First-principles data

- open-framework Si (Si24) (Cmcm), neutral Si vacancy (site 1 of 3), 36-atom cell, from the pure elements: LDA (remark: doubtful: it includes the strain energy of another functional's geometry) formation energy 3.82 eV
- SnSi4C5 (P3m1), neutral Si-on-C antisite (site 2 of 5), 40-atom cell, from the pure elements: PET-OMat-S (machine-learned potential) formation energy 3.31 eV
- NbVN$_{2}$ (No. 174), neutral vacancy on the Nb sublattice (site 1 of 3), 36-site supercell, all Δμ = 0 relative to the elemental phases: vdW-DF (remark: doubtful: it includes the strain energy of another functional's geometry) formation energy 1.62 eV
- Si$_{2}$GeO$_{6}$ (No. 5), neutral native O interstitial, 36-site supercell, all Δμ = 0 relative to the elemental phases: PBE formation energy 1.98 eV